{"compound": "V12O13", "space_group": "P-1", "method": "HSE06 hybrid DFT", "mass density [g/cm³]": 5.40, "energy relative to competing phases [meV atom⁻¹]": 20}
{"compound": "La4W5ReO24", "space_group": "P1, triclinic", "system": "no spin", "method": "HSE06 hybrid DFT", "mass density [g/cm³]": 6.47}
{"compound": "Sc6Hg2B10Bi", "space_group": "P3m1, trigonal", "method": "DFT (PBEsol)", "mass density [g/cm³]": 6.71, "energy relative to competing phases [meV atom⁻¹]": 45, "DOS(EF) [per eV per atom]": 0.40}
{"compound": "BaAgAl4Si2", "space_group": "R-3m, rhombohedral", "method": "DFT (PBEsol)", "mass density [g/cm³]": 3.94, "energy relative to competing phases [meV atom⁻¹]": 34, "DOS(EF) [per eV per atom]": 0.25}
{"compound": "lutetium(III) telluride", "space_group": "C2/m, monoclinic", "experimental value": "Lu2Te3 (Fddd): density = 7.8 g/cm³", "method": "r2SCAN+D4", "mass density [g/cm³]": 7.34, "energy relative to competing phases [meV atom⁻¹]": 56}
{"compound": "CuZnF5", "space_group": "P21/c", "method": "r2SCAN+U", "mass density [g/cm³]": 4.63, "energy relative to competing phases [meV atom⁻¹]": 38}
{"compound": "K2Pt2In", "space_group": "Immm, orthorhombic", "method": "r2SCAN+rVV10", "mass density [g/cm³]": 7.48, "energy relative to competing phases [meV atom⁻¹]": 39, "E_coh [eV atom⁻¹]": 3.64, "DOS(EF) [per eV per atom]": 0.28}
{"compound": "Sr6P3N", "space_group": "R-3", "method": "r2SCAN+rVV10", "mass density [g/cm³]": 3.36, "energy relative to competing phases [meV atom⁻¹]": 54, "E_coh [eV atom⁻¹]": 3.83}
{"compound": "CsHf2As3", "space_group": "P-3m1, trigonal", "method": "r2SCAN+rVV10", "mass density [g/cm³]": 7.85, "energy relative to competing phases [meV atom⁻¹]": -12, "E_coh [eV atom⁻¹]": 4.89, "DOS(EF) [per eV per atom]": 0.20}
{"compound": "Mg4CdS5", "space_group": "I-4m2", "method": "r2SCAN meta-GGA", "mass density [g/cm³]": 2.65, "energy relative to competing phases [meV atom⁻¹]": 27, "E_coh [eV atom⁻¹]": 3.75}
{"compound": "ZrCo2Be2", "space_group": "C2/m, monoclinic", "system": "no spin", "method": "r2SCAN meta-GGA", "mass density [g/cm³]": 6.52, "E_coh [eV atom⁻¹]": 4.67, "DOS(EF) [per eV per atom]": 0.55}
{"compound": "Sc4Se5S", "space_group": "C2/m", "method": "r2SCAN meta-GGA", "mass density [g/cm³]": 4.23, "energy relative to competing phases [meV atom⁻¹]": 91, "E_coh [eV atom⁻¹]": 5.09}